crystal & space group & case & theory & remark & result \\
\hline
FeZn2 & Cmcm & - & r²SCAN & - & lowest optical phonon at the zone centre (negative if imaginary) 54.68 cm⁻¹ \\
Rb2NaAlF6 & P-3m1 & - & PBEsol & without LO-TO splitting & highest zone-center phonon frequency 596 cm-1 \\
Mg$_{5}$O$_{6}$Zn & P4/mmm, tetragonal & (001) plane strained biaxially by +1% & r²SCAN & - & mean lattice thermal conductivity at 300 K 19.89 W/(m K); lattice thermal conductivity across the c axis at 300 K 23.07 W/(m K); lattice thermal conductivity along the c axis at 300 K 13.52 W/(m K); mean lattice thermal conductivity at 300 K with a single isotope of each element 20.71 W/(m K) \\
LiScSe$_{2}$ & R-3m, rhombohedral & - & PBEsol & - & elastic Debye temperature 334.8 K \\
CdSiN2 & I-42d & - & PET-OMAD-S+D3(BJ) (machine-learned potential) & - & lowest optical phonon at the zone centre (negative if imaginary) 104.4 cm⁻¹; mean lattice thermal conductivity at 300 K 25.43 W/(m K); lattice thermal conductivity across the c axis at 300 K 26.59 W/(m K); lattice thermal conductivity along the c axis at 300 K 23.09 W/(m K); mean lattice thermal conductivity at 300 K with a single isotope of each element 26.86 W/(m K) \\
VP2 & C2/m & -1.6% uniaxial strain along [001] & PET-MAD-S 1.6 (machine-learned potential) & - & volume 13.5 Å³/atom \\
Al$_{3}$AsGaN$_{2}$Sb & Pmm2, orthorhombic & - & PET-MAD-S 1.6 (machine-learned potential) & doubtful: the cell and its end members may not have kept one structure & energy of mixing from Al4N2AsSb and Ga4N2AsSb in the Pmm2 structure -78.32 meV/atom \\
Mg$_{4}$NbO$_{4}$S & I4/m, tetragonal & - & HSE06 & - & formation energy -1.95 eV/atom \\
Au$_{4}$CaInZn & I-4m2, tetragonal & - & PBEsol & - & formation energy -0.45 eV/atom \\
BaRuGa3 & I4mm & - & MACE-MPA-0 (machine-learned potential) & - & shear modulus (Hill average) 18.55 GPa; Young's modulus (Hill average) 50.08 GPa; elastic constant C11 133.1 GPa; elastic constant C12 15.90 GPa; elastic constant C13 37.59 GPa; elastic constant C33 67.21 GPa \\
Co$_{3}$Si & Pm-3m, cubic & (111) plane strained biaxially by +1.5% & r²SCAN & doubtful: the run may have ended in a false, metastable or unconverged electronic or spin state; without LO-TO splitting & highest zone-center phonon frequency 346 cm-1 \\
1T-HfSe2 & P-3m1 & -3.6% biaxial strain in the (0001) plane & r2SCAN+D3(BJ)+SOC & - & energy relative to the unstrained cell 32.54 meV/atom; mean in-plane stress, positive in tension -6.117 GPa \\
S$_{2}$Se$_{4}$TeZn$_{7}$ & Cm, monoclinic & - & r2SCAN+D3(BJ)-ATM & - & mean electron effective mass 0.14 m_e \\
InO$_{8}$ScW$_{2}$ & P-3m1, trigonal & under 8 GPa & PBEsol & - & lowest optical phonon at the zone centre (negative if imaginary) -88.84 cm⁻¹; mean electronic relative permittivity 4.252; long-wavelength refractive index (mean over directions) 2.062; birefringence (extraordinary less ordinary index) -0.139 \\
LaPtSb & P3m1, trigonal & - & r²SCAN & without LO-TO splitting & highest zone-center phonon frequency 182 cm-1 \\
La4N3 & I4/mmm & - & SevenNet-0 (machine-learned potential) & without LO-TO splitting & highest zone-center phonon frequency 236 cm-1 \\
Al$_{2}$La$_{6}$O & Fm-3m, cubic & - & PBEsol & - & density of states within about 0.2 eV of the Fermi level 1.050 states/eV per atom \\
Sc2NS & R3m & - & PET-OMat-S (machine-learned potential) & - & shear modulus (Hill average) 91.23 GPa; Young's modulus (Hill average) 222.3 GPa; elastic constant C11 244.6 GPa; elastic constant C12 67.86 GPa; elastic constant C13 67.29 GPa; elastic constant C33 294.5 GPa \\
BaMgGa3 & F222 & - & OFR2 & - & density of states within about 0.4 eV of the Fermi level 0.336 states/eV per atom \\
Zr4RuAlN2 & P-6m2 & - & PBEsol & - & phonon-limited resistivity at 300 K 53.2 μΩ cm \\
AcSCl & F-43m & - & r2SCAN+D4 & - & lowest optical phonon at the zone centre (negative if imaginary) 155.6 cm⁻¹; mean electronic relative permittivity 4.348; long-wavelength refractive index (mean over directions) 2.085; birefringence (extraordinary less ordinary index) 0.000 \\
Cl$_{2}$PbSiSr$_{2}$ & C2/c, monoclinic & - & HSE06 & - & elastic Debye temperature 165.4 K \\
H$_{4}$Li$_{2}$Mg & I4/mmm, tetragonal & - & PBEsol & - & volume 10.3 Å³/atom \\
ordered Sc$_{0.25}$Al$_{0.75}$N & R3m, rhombohedral & (0001) plane strained biaxially by -0.75% & r²SCAN & - & lowest optical phonon at the zone centre (negative if imaginary) 92.20 cm⁻¹; mean electronic relative permittivity 4.917; long-wavelength refractive index (mean over directions) 2.217; birefringence (extraordinary less ordinary index) -0.052 \\
MgPdZn$_{2}$ & P4/mmm, tetragonal & - & HSE06 & without LO-TO splitting & highest zone-center phonon frequency 286 cm-1 \\
chalcopyrite silver aluminum sulfide & - & - & PBEsol & - & bulk modulus 75 GPa \\
CaAuF5 & P-1 & - & optPBE-vdW & - & volume 17.3 Å³/atom \\
Ba4Te3O & Pm-3m & - & SCAN & doubtful: it includes the strain energy of another functional's geometry & formation energy -1.90 eV/atom \\
C$_{2}$NZr$_{3}$ & P-3m1, trigonal & - & MACE-MPA-0 (machine-learned potential) & - & bulk modulus 264 GPa \\
RhCu2Al4 & R-3m & - & SevenNet-l3i5 (machine-learned potential) & - & bulk modulus 116 GPa \\
Cd$_{2}$HgMgSe$_{4}$ & P3m1, trigonal & - & r2SCAN-L & - & hole mass (harmonic mean over directions) 0.220 m_e \\
Hf$_{4}$N$_{2}$PSn & P-6m2, hexagonal & - & vdW-DF3-opt1 & - & density of states within about 0.2 eV of the Fermi level 0.285 states/eV per atom \\